Computed values

We ran PBE0-D3(BJ)//ωB97X-D3(BJ) on the gas-phase dissociative electron attachment e⁻ + GaMe2(NH2) → GaMe(NH2) + CH3⁻ (remark: not checked against measurements) and found that its E_th (thermochemical, 0 K) is 3.25 eV.
We ran ωB97M-V//ωB97X-D3(BJ) on the gas-phase dissociative ionization e⁻ + SiCpH → SiCp + H⁺ + 2 e⁻ (remark: not checked against measurements) and found that its E_th (thermochemical, 0 K) is 16.60 eV.
When the reaction CF₃CH₂OCF₂CHF₂(g) + e⁻ → CHF₂CF₂OCH₂⁻(g) + CF₃(g) (parent molecule: 1,1,2,2-tetrafluoroethyl 2,2,2-trifluoroethyl ether) is calculated with r²SCAN-D4//ωB97X-D3(BJ) (remark: not checked against measurements), the E_th (thermochemical, 0 K) is 2.84 eV.
We ran ωB97M-V//ωB97X-D3(BJ) on the gas-phase dissociative ionization e⁻ + MoO2Cl(OtBu) → MoO2(OtBu) + Cl⁺ + 2 e⁻ (remark: not checked against measurements) and found that its E_th (thermochemical, 0 K) is 17.22 eV.
When the gas-phase dissociative electron attachment e⁻ + CH2FO → HCOF + H⁻ (parent molecule: fluoromethoxy radical) is calculated with r²SCAN-D4//ωB97X-D3(BJ) (remark: not checked against measurements), the E_th (thermochemical, 0 K) is -0.08 eV.
When the gas-phase ion-pair formation e⁻ + WHCl → WH⁺ + Cl⁻ + e⁻ is calculated with B2GP-PLYP-D3(BJ)//ωB97X-D3(BJ) (remark: not checked against measurements), the E_th (thermochemical, 0 K) is 8.83 eV.
When the dissociative attachment process e + CoOCl₂ → O + CoCl₂⁻ in the gas phase is calculated with B2GP-PLYP-D3(BJ)//ωB97X-D3(BJ) (remark: not checked against measurements; spin-contaminated), the E_th (thermochemical, 0 K) is -1.66 eV.
When the gas-phase dissociative ionization e⁻ + Si(NH2)(OMe)2 → Si(OMe)2⁺ + NH2 + 2 e⁻ is calculated with PBE0-D3(BJ)//ωB97X-D3(BJ) (remark: not checked against measurements), the E_th (thermochemical, 0 K) is 10.95 eV.
We ran ωB97M-V//ωB97X-D3(BJ) on the gas-phase dissociative ionization e⁻ + InMe2(CH2tBu) → InMe2 + CH2tBu⁺ (rearranged) + 2 e⁻ (remark: not checked against measurements) and found that its E_th (thermochemical, 0 K) is 9.02 eV.
We ran B2GP-PLYP-D3(BJ)//ωB97X-D3(BJ) on gas-phase formation of a rearranged NSi₂H₆⁺ ion via e⁻ + SnCl₃(NSi₂H₆) → SnCl₃ + NSi₂H₆⁺ + 2e⁻ (remark: not checked against measurements) and found that its E_th (thermochemical, 0 K) is 9.14 eV.
When the gas-phase dissociative ionization e⁻ + IrCp(CO)(NCMe) → IrCp(CO) + MeCN⁺ + 2 e⁻ (NCMe: acetonitrile) is calculated with ωB97M-V//ωB97X-D3(BJ) (remark: not checked against measurements; a ground state's spin is unsure), the E_th (thermochemical, 0 K) is 13.44 eV.
When the NBr₂ + H⁺ + 2e⁻ channel in the electron ionization of gas-phase NHBr₂ is calculated with r²SCAN-D4//ωB97X-D3(BJ) (remark: not checked against measurements), the E_th (thermochemical, 0 K) is 16.80 eV.
We ran PBE0-D3(BJ)//ωB97X-D3(BJ) on the gas-phase dissociative ionization e⁻ + Re(OMe) → Re + OCH3⁺ (rearranged) + 2 e⁻ (remark: not checked against measurements) and found that its E_th (thermochemical, 0 K) is 10.16 eV.
We ran r²SCAN-D4//ωB97X-D3(BJ) on the process e⁻ + Al(CF₃) → Al⁻ + CF₃ (DEA, gas phase) (remark: not checked against measurements) and found that its E_th (thermochemical, 0 K) is 2.19 eV.
We ran ωB97M-V//ωB97X-D3(BJ) on the gas-phase dissociative electron attachment e⁻ + AlMe(NH2) → AlMe + NH2⁻ (remark: not checked against measurements) and found that its E_th (thermochemical, 0 K) is 2.17 eV.
When the gas-phase dissociative electron attachment e⁻ + SnCl4(SMe2) → SnCl4⁻ + Me2S is calculated with B2GP-PLYP-D3(BJ)//ωB97X-D3(BJ) (remark: not checked against measurements), the E_th (thermochemical, 0 K) is -1.90 eV.
We ran r²SCAN-D4//ωB97X-D3(BJ) on the gas-phase dissociative ionization e⁻ + AuMe3(PMe3) → AuMe2(PMe3)⁺ + CH3 + 2 e⁻ (remark: not checked against measurements) and found that its E_th (thermochemical, 0 K) is 8.09 eV.
We ran B2GP-PLYP-D3(BJ)//ωB97X-D3(BJ) on the SiFCl₂ + I⁺ + 2e⁻ channel in the electron ionization of gas-phase SiFCl₂I (remark: not checked against measurements) and found that its E_th (thermochemical, 0 K) is 13.44 eV.
When the gas-phase dissociative electron attachment e⁻ + RhCp(PMe3) → RhCp⁻ + PMe3 is calculated with r²SCAN-D4//ωB97X-D3(BJ) (remark: not checked against measurements; a ground state's spin is unsure), the E_th (thermochemical, 0 K) is 1.45 eV.
We ran CCSD(T)//ωB97X-D3(BJ) on the gas-phase dissociative electron attachment e⁻ + ZrCp(OH) → Zr(OH) + Cp⁻ (remark: not checked against measurements) and found that its E_th (thermochemical, 0 K) is 2.72 eV.
When the gas-phase dissociative ionization e⁻ + RhO(OH)2 → RhO(OH)⁺ + OH + 2 e⁻ is calculated with r²SCAN-D4//ωB97X-D3(BJ) (remark: not checked against measurements), the E_th (thermochemical, 0 K) is 12.60 eV.
We ran r²SCAN-D4//ωB97X-D3(BJ) on the gas-phase dissociative ionization e⁻ + GaH2(OiPr) → GaH2 + OiPr⁺ (rearranged) + 2 e⁻ (remark: not checked against measurements) and found that its E_th (thermochemical, 0 K) is 9.57 eV.
When the gas-phase dissociative ionization e⁻ + SiH2Me2 → SiHMe2⁺ + H + 2 e⁻ is calculated with B2GP-PLYP-D3(BJ)//ωB97X-D3(BJ) (remark: not checked against measurements), the E_th (thermochemical, 0 K) is 10.55 eV.
When the reaction Sb(SH)₃(g) + e⁻ → Sb(SH)₂⁻(g) + SH(g) is calculated with r²SCAN-D4//ωB97X-D3(BJ) (remark: not checked against measurements), the E_th (thermochemical, 0 K) is 0.73 eV.